| formula | symmetry | system | theory | remark | result |
|---|---|---|---|---|---|
| InAsO3 | R3m, rhombohedral | - | r2SCAN, without spin-orbit coupling, over all directions | - | conduction-band effective mass 0.50 m_0 |
| Mn5Al2Si | I4/mmm, tetragonal | - | r2SCAN meta-GGA | - | magnetization M 0.00 μB/atom |
| Sc4Se2S3 | C2/m, monoclinic | - | r2SCAN meta-GGA | - | E_form -2.10 eV atom⁻¹ |
| Fe5Ga3 | Cmmm, orthorhombic | - | r2SCAN meta-GGA | - | shear modulus of elasticity 51 GPa; Young's modulus 138 GPa |
| Y3Si6N11 | P4bm, tetragonal | interstitial iron atom | the study of a defect (r2SCAN, against HSE06's band edges) | - | defect formation energy for a midgap Fermi level, minimized over the allowed atomic chemical potentials 2.27 eV; formation energy of the interstitial with the Fermi level at midgap, referenced to the pure element 2.27 eV |
| NaTlBi4 | Cmcm | (131) surface | r2SCAN+rVV10 | perhaps lowered by a distortion | surface energy σ 0.37 J m⁻² |
| NiCuBi2 | P-3m1 | (01-12) surface, no spin | r2SCAN meta-GGA | - | surface energy σ 0.71 J m⁻² |
| Sc4HfN4 | C2/m, monoclinic | - | r2SCAN meta-GGA | - | density ρ 5.96 g/cm^3; decomposition energy (negative if stable) 19 meV per atom; atomization energy per atom 6.56 eV atom⁻¹; total DOS at the Fermi energy 0.25 per eV per atom |
| Sc12MgCo5 | Immm, orthorhombic | - | r2SCAN meta-GGA | the magnetic order is undecided | magnetization M 0.00 μB/atom |
| Li2TaO3 | Immm, orthorhombic | - | r2SCAN+rVV10 | - | magnetization M 0.00 μB/atom |
| Na2TiGeO5 | P4/nmm, tetragonal | (001) facet | the study of adsorption in HSE06 (starting from r2SCAN's structures) | at this coverage | HSE06 adsorption energy of OH 2.671 eV |
| In3Se4 | R-3m, rhombohedral | - | DFT (PBEsol) | - | surface area fraction of the dominant form on the equilibrium crystal shape 84 %; elongation of the Wulff shape 1 |
| Sr8PtSi2O14 | C2, monoclinic | - | r2SCAN meta-GGA | - | K_0 92 GPa |
| YNiGe2 | Cmcm, orthorhombic | - | DFT (PBEsol) | - | density ρ 7.05 g/cm^3; decomposition energy (negative if stable) -9 meV per atom; total DOS at the Fermi energy 0.40 per eV per atom |
| Bi4Sb3Te | Pm, monoclinic | - | r2SCAN+rVV10 | - | E_form -0.01 eV atom⁻¹ |
| ZrRhGe | Pnma, orthorhombic | - | r2SCAN meta-GGA | - | shear modulus of elasticity 87 GPa; Young's modulus 224 GPa |
| SrGaO(BO3) | Pnma, orthorhombic | - | HSE06 hybrid DFT | - | E_form -2.54 eV atom⁻¹ |
| K24Ag7TiF48 | P-1, triclinic | - | r2SCAN meta-GGA | - | V/N 16.6 Å³ per atom |
| L12 MnNi3 | - | (111) facet | r2SCAN meta-GGA | on (111), O next to Mn, H to Mn and Ni | r2SCAN H2O* dissociation barrier 0.65 eV; r2SCAN activation energy for H2O dissociation from the gas phase 0.17 eV; E_TS for H2O dissociation in r2SCAN 0.17 eV |
| Cd2MnTe3 | P3m1, trigonal | - | r2SCAN+rVV10 | - | maximum local moment m_max 4.38 μB; volume magnetization μ_0M 0.00 T; energy of the lowest non-ferromagnetic order relative to the ferromagnetic state -45 meV per magnetic atom |
| chalcopyrite copper aluminium ditelluride | - | - | the study of doping limits (r2SCAN, against HSE06's band edges) | - | n-type dopability limit below the conduction-band minimum (CBM) 1.30 eV; p-type doping limit relative to the valence band maximum -0.31 eV; larger of the n-type and p-type doping limits 1.30 eV |
| TiCo4Ga3 | I4/mmm | - | r2SCAN meta-GGA | - | shear modulus of elasticity 101 GPa; Young's modulus 255 GPa |
| Pb18TiSnO22 | I4, tetragonal | - | HSE06+D3 | - | magnetization M 0.00 μB/atom |
| Pb7BeTi12O32 | Cm | - | HSE06+D3 | - | magnetization M 0.00 μB/atom |
| RbCdCl3 | Pnma | - | r2SCAN+rVV10 | - | calculated energy gap 4.33 eV |
| defect chalcopyrite cadmium indium telluride | - | - | the study of doping limits (r2SCAN+rVV10, against HSE06's band edges) | - | n-type dopability limit below the conduction-band minimum (CBM) 0.22 eV; p-type doping limit relative to the valence band maximum 0.47 eV |
| AlGeO3 | P-31m, trigonal | magnesium on the aluminum site | the study of a defect in DD-RSH-CAM (with r2SCAN's lattice and size correction) | - | donor ionisation energy E_C − E_D calculated with DD-RSH-CAM 6.41 eV; DD-RSH-CAM acceptor ionisation energy of the defect, measured from the valence band edge 1.26 eV; DD-RSH-CAM energy separation between the deepest defect level and the nearer of the VBM and CBM 1.26 eV |
| InSiS3 | R-3, rhombohedral | - | r2SCAN+rVV10 | - | V/N 21.7 Å³ per atom |
| PrPaO4 | I41/amd, tetragonal | (112) facet | the study of adsorption in HSE06 (starting from r2SCAN's structures) | - | HSE06 adsorption energy of CO -0.19 eV |
| PdGeS | Pca21, orthorhombic | - | HSE06 with spin-orbit coupling | - | calculated energy gap 0.50 eV |
| Pb2Bi2Po5 | P-3m1, trigonal | - | r2SCAN+rVV10 | - | density ρ 9.43 g/cm^3; decomposition energy (negative if stable) 7 meV per atom; atomization energy per atom 2.83 eV atom⁻¹ |
| Co19Si8B4 | C2, monoclinic | - | r2SCAN meta-GGA | - | K_0 235 GPa |